* H2O_ad → OH_ad + H_ad on δ-Ni2Si (100) (Ni-terminated, axes b < a < c): rev-vdW-DF2 (remark: not checked against measurements) reaction energy for separately adsorbed reactants and products -0.27 eV
* β-Si3N4 (P6_3/m), missing N atom paired with Ge at the Si position, charge -2, spin 1/2, on the N site with 3 Si at a mean 1.74 Å, about Cs symmetry, nucleus: Si with 3 N at 1.75 to 1.80 Å and 1 Ge at 2.43 Å, 2.43 Å from the atom with the most spin, mean of 2 alike: r2SCAN on HSE06 geometries site spin magnetisation (Voronoi-cell integration) 0.120 electrons
* dissociation of SiFBr into SiBr and F in the gas phase: r2SCAN-D4//ωB97X-D3(BJ) (remark: not checked against measurements) bond dissociation energy at 0 K 6.17 eV
* bare Cu(111), reaction Zr(NMe2)4 → Zr(NMe2)3* + NMe2* (Zr(NMe2)4 = tetrakis(dimethylamido)zirconium) at a full inhibitor layer of butanethiol (bound by BuSH → C4H9S* + ½ H2; 6.1 per nm²), less one molecule per cell,, 1.48 nm² cell, gas at 10 Pa: transition-state theory on rev-vdW-DF2//r2SCAN+rVV10 (remark: not checked against measurements; a higher saddle may lie on the way; a surface atom is drawn up, over an unknown barrier; an unconfirmed saddle; with estimated vibrations) log10 of the forward rate constant from the adsorbed state (s⁻¹) at 250 °C -26.0
* BN (F-43m), H at the N position, charge -2, H relaxed off the site, like an interstitial beside a vacancy, no free-carrier scattering, 1e20 defects/cm³: PBEsol (partly with r2SCAN force constants) + T-matrix and Boltzmann transport (remark: the same calculation in r2SCAN missed its lab check on dopants that give free carriers; the defect's scattering is probably a little low; from a small supercell, whose images affect the defect strongly; rough, as a distortion around the defect is nearly unstable) reduction in lattice thermal conductivity at 300 K 60 %, additional thermal resistivity at 300 K 1.7 m K/kW
* aqueous cleavage of the Si-Si bond of SiH2-SiH2 in the ring SiH2(SiH2)3 (a cluster model of amorphous silicon) by HF, 3 further explicit waters, etchant at 1 mol/L, associative path: PBE0-D3(BJ)/SMD//B3LYP-D4 (remark: this method missed its lab check) product-complex free energy at 25 °C, referenced to the free reactants -73.1 kJ/mol
* gas-phase dissociation AlMe(NMe3)⁺ → AlMe + NMe3⁺: ωB97M-V//ωB97X-D3(BJ) (remark: not checked against measurements) E_diss at 0 K 2.23 eV
* reaction Mo(PhMe)2(g) + 28/3 O3(g) → Mo(s) + 14 CO2(g) + 8 H2(g): ωB97M-V with measured sublimation enthalpies (remark: this method missed its lab check) ΔH_rxn(298 K) -76.21 eV
* InGaZnO4 (P2/m), missing Zn atom paired with Sn at the Ga position, Ga and Zn ordered in rows, charge 0, spin 1/2, about C1 symmetry, nucleus: O with 1 Zn at 2.01 Å and 3 In at 2.14 to 2.18 Å, 2.72 Å from the atom with the most spin: HSE06 (remark: this charge is never the stable one) principal component of A(¹⁷O) with the smallest absolute value 6.89 MHz, principal component of A(¹⁷O) with the second-largest magnitude 7.07 MHz, ¹⁷O A-tensor eigenvalue of largest magnitude -26.8 MHz, core correction A_1c to the ¹⁷O Fermi-contact hyperfine coupling 9.47 MHz
* BF3 adsorbed on Ir(111): rev-vdW-DF2 F-B bond length of the adsorbed species 1.32 Å
* free-standing (0001) film of 2 cation layers cut from hexagonal (P-3m1) La2O3, indexed on a 3.9 × 3.9 × 6.1 Å cell, bare: r2SCAN+rVV10 (remark: the same calculation in HSE06 missed its lab check; the k-mesh can miss a band edge) ionisation potential from the bulk valence band maximum averaged over the two faces 6.03 eV
* ScAl7N8 (Cm), Ag at the Sc position, an ordered alloy, with the pure elements as reservoirs: r2SCAN with HSE06 band edges + a polaron self-interaction correction (remark: not checked against measurements) E_form (E_F at midgap) 7.57 eV, q minimizing the formation energy E_f(q) at E_F = E_g/2 above the VBM -1 e